Simulation summary

We ran r²SCAN on an O atom (bonded to 1 In and 2 Ga; 3.72 Å from the defect) at an O vacancy holding two H (charge +2; as one H on metal and a hydroxyl; the missing O was bonded to 1 In and 2 Ga; nearest metals Ga at 1.8 Å, Ga at 1.9 Å, In at 2.5 Å, Ga at 3.2 Å and Ga at 3.6 Å) in amorphous In-Ga oxide (In:Ga = 1:5) (remark: not checked against measurements; a learned potential made the glass; without the cell's charged background, about 0.2 eV higher per unit of positive charge; with the core hole its sign may differ) and found that its initial-state ΔBE(O 1s) vs. the O mean in the defect-free film is 0.21 eV and its change in the atom's initial-state O 1s binding energy on introducing the defect is 0.14 eV.